Calculated properties

compound  space group  system  theory  result
rhodium bismuth sulfide (Rh₃Bi₂S₂)  R-3m  -  r²SCAN  cell length a 5.905 Å; c lattice constant 13.42 Å
Ti3NiGe2Si2  Pm  Ag substituting for Ni, 1 in 4  r²SCAN  cell length a 4.935 Å; b-axis lattice constant 3.662 Å; c lattice constant 6.795 Å; mean dopant-site bond length (CN = 6) 2.651 Å; relative change in volume per atom 1.422 %
niobium aluminum carbide (NbAlC)  P4/nmm  -  r²SCAN  cell length a 3.170 Å; c lattice constant 7.801 Å
K3WS4  I-43m  -  r²SCAN  cell length a 7.695 Å; density 3.129 g/cm3; average distance from each atom to its closest neighbor 2.579 Å; shortest interatomic distance 2.241 Å